{"compound": "parallel bilayer of WGe2N4 midway between AbBcBbA BcCaCcB and AbBcBbA CaAbAaC stacking", "system": "stacking written from the bottom layer up, anion sites capitalized", "method": "r²SCAN+rVV10", "remark": "not checked against measurements", "energy relative to AbBcBbA BcCaCcB stacking [meV per unit cell]": 18.04, "interlayer gap Δz between the interfacial atomic planes [Å]": 2.939}
{"compound": "parallel bilayer of MoSi2N4 in AbBcBbA AbBcBbA stacking", "system": "-2% equibiaxial strain, bottom-up stacking notation, uppercase anions", "method": "optB86b-vdW", "remark": "not checked against measurements", "energy relative to AbBcBbA BcCaCcB stacking [meV per unit cell]": 51.10, "interlayer gap Δz between the interfacial atomic planes [Å]": 3.416}
{"compound": "a bilayer of WSiGeN4 (N-Si-N-W-N-Ge-N from the bottom) on WSiGeN4 (N-Ge-N-W-N-Si-N from the bottom) in AbBcBbA AbBcBbA stacking", "system": "sites lettered from the bottom, anions in capitals", "method": "DFT-LDA", "remark": "not checked against measurements", "energy relative to AbBcBbA BcCaCcB stacking [meV per unit cell]": 47.96, "interlayer gap Δz between the interfacial atomic planes [Å]": 3.662}
{"compound": "a parallel bilayer of WSi2N4 in AbBcBbA AbBcBbA stacking", "system": "at +2% biaxial strain, sites lettered from the bottom, anions in capitals", "method": "HSE06-D3(BJ) on r²SCAN+rVV10 geometries", "remark": "not checked against measurements; sensitive to the layer spacing, which this method didn't relax", "energy relative to AbBcBbA BcCaCcB stacking [meV per unit cell]": 100.77}